## ordered Mo0.5W0.5S0.5Se1.5 (space group P3m1, trigonal), +3% uniaxial strain parallel to [0001]
GFN1-xTB (tight binding) results
remark: doubtful: it relaxed to a cell whose proportions differ from the given one's by over 8%
conduction-band effective mass: 0.93 m_0

## ordered In0.5Ga0.25Al0.25N (space group P3m1, trigonal), under biaxial strain of -1% in the (0001) plane
DFT-PBE results
conduction-band effective mass: 0.10 m_0

## O6Pb2SnTi (space group P4mm, tetragonal)
PBE+U results
remark: doubtful: it includes the strain energy of another functional's geometry
energy relative to the P4/mmm phase: -36.55 meV/atom

## SSe2 (space group C2, monoclinic), under biaxial strain of -1% in the (001) plane
DFT (LDA) results
V/N: 21.6 Å³ per atom

## CoCuNi (space group I4mm, tetragonal), under biaxial strain of +1% in the (100) plane
EAM (force field) results
V/N: 11.4 Å³ per atom

## Cd10SSe8Te (space group Cm)
PET-MAD-S 1.6 (machine-learned potential) results
formation enthalpy: -0.74 eV per atom

## Ac2PbZn (space group Fm-3m, cubic)
DFT-r2SCAN results
density: 9.062 g/cm³
mean nearest-neighbor separation: 3.510 Å
a-axis lattice constant: 8.106 Å
average distance from the Pb site to its 8 nearest neighbors: 3.510 Å

## Ga3MnPr (space group P4/mmm, tetragonal)
DFT-PBE results
V/N: 19.4 Å³ per atom

## ordered LiTa0.5Nb0.5O3 (space group C2, monoclinic), under biaxial strain of -0.75% in the (001) plane
MACE-MPA-0 (machine-learned potential) results
V/N: 12.4 Å³ per atom

## ordered InCl0.5I0.5 (space group Amm2, orthorhombic)
GW (G0W0@PBE) results
calculated smallest direct gap: 2.044 eV

## Ag2InLu (space group Fm-3m, cubic)
DFT-PBE results
V/N: 20.6 Å³ per atom

## SnGe (space group F-43m)
WC results
bulk modulus B0: 53 GPa

## Sc3InN4 (space group Cmmm)
DFT-PBE results
V/N: 11.9 Å³ per atom

## cubic CNb
MACE-MPA-0 (machine-learned potential) results
longitudinal acoustic velocity (polycrystalline average): 8.639 km s⁻¹
transverse wave speed cT in a polycrystalline solid: 4.806 km s⁻¹
Debye temperature ΘD from the average sound velocity: 707.9 K
experiment: Debye temperature 761 K (calorimetric, per gram-atom of alloy, low-temperature heat capacity)

## CaO6PbTi2 (space group Pmm2, orthorhombic)
PBE+U results
remark: doubtful: it relaxed to a cell whose proportions differ from the given one's by over 8%
V/N: 12.5 Å³ per atom

## CaF2-type Al2Pt
DFT-r2SCAN results
remark: without LO-TO splitting
maximum zone-center phonon frequency (no LO-TO splitting): 298 cm-1

## AlInSe3 (space group C2/m, monoclinic)
MACE-MPA-0 (machine-learned potential) results
formation enthalpy: -0.61 eV per atom

## Pb4Te3S (space group Cmmm), on the lattice of In4Te3S
DFT-PBE results
mean nearest-neighbor separation: 3.096 Å
average Pb-site bond length (first coordination sphere): 3.412 Å

## ordered TiS0.5SeTe0.5 (space group P3m1, trigonal), under biaxial strain of -3% in the (0001) plane
rev-vdW-DF2 results
a-axis lattice constant: 3.378 Å
cell parameter along the c axis: 13.13 Å
density: 5.291 g/cm³
mean nearest-neighbor separation: 2.541 Å
shortest Te–neighbor distance in the first coordination shell: 2.815 Å
maximum distance from Te to its first-shell neighbors: 2.815 Å

## Al3CNi9 (space group P4/mmm, tetragonal), at 9 GPa
DFT-PBEsol results
D(E) averaged from about 0.4 eV below to about 0.4 eV above EF: 0.597 states/eV per atom

## Al2O6SrZr (space group P4/mmm, tetragonal), at 6 GPa
DFT-PBE results
V/N: 10.0 Å³ per atom

## CSi3 (space group P-4m2)
MACE-MPA-0 (machine-learned potential) results
remark: doubtful: it relaxed to a cell whose proportions differ from the given one's by over 8%
bulk modulus B0: 110 GPa

## ScNbTe3 (space group R-3)
DFT-PBE results
calculated energy gap: 0.00 eV

## GaAlN2 (space group P-6m2)
DFT-r2SCAN results
lowest optical phonon frequency at Γ (imaginary shown as negative): -303.8 cm-1

## AlCo (space group P2_13, cubic), under biaxial strain of +1.5% in the (111) plane
PET-MAD-S 1.6 (machine-learned potential) results
energy relative to the unstrained structure: 5.196 meV/atom
mean in-plane normal stress in the tension-positive convention: 4.641 GPa

## Mg7Sn (space group P-6m2, hexagonal)
vdW-DF-cx results
formation enthalpy: -0.06 eV per atom

## ordered GeS0.25Se0.5Te0.25 (space group Pm, monoclinic)
DFT-r2SCAN results
conduction-band effective mass: 0.25 m_0

## NbO4Sc (space group P-4m2, tetragonal)
MACE-MPA-0 (machine-learned potential) results
remark: without LO-TO splitting
maximum zone-center phonon frequency (no LO-TO splitting): 613 cm-1

## Sn2CGe (space group R3m), -1.5% biaxial strain in the (10-10) plane, other dimensions held
DFT-PBE results
mean nearest-neighbor separation: 2.329 Å
shortest Ge–neighbor distance in the first coordination shell: 2.554 Å
maximum distance from Ge to its first-shell neighbors: 2.644 Å

## B2C6Cs (space group Amm2, orthorhombic)
DFT-PBE results
V/N: 15.6 Å³ per atom

## BCo2Ni (space group Pnma, orthorhombic), under biaxial strain of +1.5% in the (001) plane
PET-OMat-S (machine-learned potential) results
energy relative to the unstrained structure: 3.944 meV/atom
mean in-plane normal stress in the tension-positive convention: 4.449 GPa

## GaSe, ultrathin sheet, in-plane uniaxial ε = -3%, ⊥ shortest lattice translation
MACE-MPA-0 (machine-learned potential) results
remark: without LO-TO splitting
maximum zone-center phonon frequency (no LO-TO splitting): 285 cm-1